Calculated properties

When tetragonal TiHfAs in I4/mmm is calculated with PBEsol, the near-Fermi-level density of states (DOS, window half-width ≈ 0.4 eV) is 0.546 states/eV per atom, the GH is 75.15 GPa, the aggregate Young's modulus Y (VRH) is 194.0 GPa, the single-crystal elastic constant C11 is 218.2 GPa, the single-crystal elastic constant C12 is 137.5 GPa and the single-crystal elastic constant C13 is 99.32 GPa.
When neutral Al_Zr (site 3 of 3) in trigonal Al2Ta3Zr3C4 in P3m1 (36-atom cell) is calculated with HSE06, the near-Fermi-level density of states (DOS, window half-width ≈ 0.4 eV) is 0.259 states/eV per atom.
We ran HSE06 on In2Se in P21/m and found that its atomic volume is 27.1 A^3/atom.
We ran MACE-MPA-0 (machine-learned potential) on neutral Vac_Te (site 1 of 3) in orthorhombic Cd6STe5 in C222 (24-atom cell, from the pure elements) and found that its E_f is 2.31 eV.
We ran vdW-DF3-opt1 on monoclinic Al7Ti4Ge in C2 (far pair) (remark: doubtful: it includes the strain energy of another functional's geometry) and found that its pair interaction energy E_int (negative values indicate attraction) is 0.088 eV.
When the (001) face of orthorhombic Sn2CuBa in Cmcm (4.6 Å film) is calculated with MS-PBEl (remark: doubtful: it includes the strain energy of another functional's geometry), the surface energy γ is 0.64 J m-2.
We ran PET-OMAD-S (machine-learned potential) on cubic InCuAgHf in F-43m and found that its bulk modulus is 120 GPa.
We ran PBEsol on the (110) surface of ThNiPb in F-43m (7.0 Å film) and found that its work function is 3.56 eV.
When rhombohedral Zn7Hf6 in R-3m is calculated with SevenNet-0 (machine-learned potential), the atomic volume is 17.4 A^3/atom.
We ran HSE06 on the (010) face of monoclinic Ga4InAs5 in Cm (4.1 Å film) and found that its surface energy γ is 0.48 J m-2.
When neutral Vac_Y in orthorhombic AlSc4YN6 in Pmm2 (48-atom cell, from the pure elements) is calculated with optB86b-vdW (remark: doubtful: it includes the strain energy of another functional's geometry), the E_f is 8.29 eV.
When the (010) face of monoclinic TiCs2F4Cl2 in C2/m (13.7 Å film) is calculated with HSE06, the electron affinity (EA) is 3.35 eV.
We ran HSE06 on orthorhombic Sn3Sc8GeN2 in Amm2 (remark: doubtful: it includes the strain energy of another functional's geometry) and found that its mixing enthalpy with respect to I4/mmm Sc4Sn2N and I4/mmm Sc4Ge2N is 11.38 meV per atom.
We ran PBEsol on a (11-20)-cut slab of ZnCu2PdY4 (about 7 Å thick ({110} on the underlying cubic axes), with Au for the outermost Cu) and found that its average nearest-neighbor distance is 2.906 Å, its thickness between the outermost atoms is 5.037 Å and its distance from a substituted site to the nearest host atom in the film is 2.857 Å.
We ran r2SCAN on S_O in monoclinic CuLi2O2 in C2/m (1 in 12) and found that its unit-cell parameter a is 6.449 Å, its unit-cell parameter b is 2.881 Å, its c-axis lattice parameter is 5.350 Å, its ⟨dNN⟩ (dopant site, 6-fold coordination) is 2.220 Å and its volumetric strain based on volume per atom is 6.099 %.
We ran PBEsol on P_B (site 1 of 4) in orthorhombic NiFe5B6 in Amm2 (1 in 18) and found that its near-Fermi-level density of states (DOS, window half-width ≈ 0.4 eV) is 0.677 states/eV per atom, its spin polarization around the Fermi energy is -25.75 %, its total spin magnetic moment of the cell is 8.96 μ_B and its largest single-site spin moment (m_max) is 0.757 μ_B.